DFT results

| formula | case | functional | remark | result |
|---|---|---|---|---|
| gaseous GaCl3(PH3) | name: trichloro(phosphine)gallium | ωB97X-D3(BJ) | - | Hirshfeld charge on Ga 0.36 e; Hirshfeld charge q(Cl) per atom -0.24 e; Hirshfeld partial charge on the phosphine ligand 0.35 e |
| gaseous GaCl2(AsH3)⁺ | singlet, cation of: (arsine)dichlorogallium | ωB97X-D3(BJ) | - | Hirshfeld charge on Ga 0.57 e; Hirshfeld charge q(Cl) per atom -0.08 e; Hirshfeld charge on the arsine ligand 0.59 e |
| gaseous GaCl2(dmae) | name: dichloro(2-dimethylaminoethoxo)gallium | ωB97X-D3(BJ) | - | Hirshfeld charge on Ga 0.46 e; Hirshfeld charge q(Cl) per atom -0.25 e; Hirshfeld charge on the 2-dimethylaminoethoxo ligand 0.04 e |
| gaseous GaMe(hfac)⁺ | singlet, cation of: (hexafluoroacetylacetonato)(methyl)gallium | ωB97X-D3(BJ) | - | Hirshfeld charge on Ga 0.80 e; Hirshfeld fragment charge of the CH3 ligand 0.08 e; Hirshfeld charge on the hexafluoroacetylacetonato ligand 0.13 e |
| gaseous GaEt3⁻ | doublet, anion of: triethylgallium (TEGa) | ωB97X-D3(BJ) | the ion is at best metastable | Hirshfeld charge on Ga 0.07 e; Hirshfeld charge on each ethyl group -0.36 e; Hirshfeld spin density on Ga 0.69; Hirshfeld spin population on each ethyl ligand 0.1 |
| gaseous Ga(SMe)3 | name: tris(methanethiolato)gallium | ωB97X-D3(BJ) | - | Hirshfeld charge on Ga 0.36 e; Hirshfeld charge on each methanethiolato ligand -0.12 e |
| gaseous GaCl(NMe2)⁻ | singlet, anion of: chloro(dimethylamido)gallium | ωB97X-D3(BJ) | - | Hirshfeld charge on Ga -0.07 e; Hirshfeld charge on Cl -0.47 e; Hirshfeld charge of the dimethylamido group -0.46 e |
| gaseous GaFBr2⁺ | doublet, cation of: dibromofluorogallium | ωB97X-D3(BJ) | - | Hirshfeld charge on Ga 0.76 e; Hirshfeld charge on F -0.20 e; Hirshfeld charge q(Br) per atom 0.22 e; Hirshfeld spin density on Ga 0.01; Hirshfeld spin density on F 0.00; Hirshfeld ρ$_s$ per Br atom 0.50 |
| gaseous Ga(C5Me5)Me2 | name: dimethyl(pentamethylcyclopentadienyl)gallium | ωB97X-D3(BJ) | - | Hirshfeld charge on Ga 0.47 e; Hirshfeld charge on the pentamethylcyclopentadienyl ligand -0.13 e; least positive Hirshfeld charge on one methyl ligand -0.17 e; most positive net charge on a single CH3 ligand from Hirshfeld population analysis -0.16 e |
| gaseous Ga(iPr)2⁺ | singlet, cation of: diisopropylgallium | ωB97X-D3(BJ) | - | Hirshfeld charge on Ga 0.77 e; Hirshfeld charge on each isopropyl ligand 0.11 e |
| gaseous GaCl2(NC4H8)⁺ | doublet, cation of: dichloro(pyrrolidino)gallium | ωB97X-D3(BJ) | - | Hirshfeld charge on Ga 0.64 e; Hirshfeld charge q(Cl) per atom -0.09 e; Hirshfeld charge on the pyrrolidino ligand 0.54 e; Hirshfeld spin density on Ga 0.04; Hirshfeld ρ$_s$ per Cl atom 0.00; Hirshfeld spin population on the pyrrolidino ligand 0.96 |
| gaseous GaHFCl⁻ | doublet, anion of: chlorofluorohydridogallium | ωB97X-D3(BJ) | - | Hirshfeld charge on Ga 0.05 e; Hirshfeld charge on H -0.19 e; Hirshfeld charge on F -0.42 e; Hirshfeld charge on Cl -0.43 e; Hirshfeld spin density on Ga 0.75; Hirshfeld spin density on H 0.12 |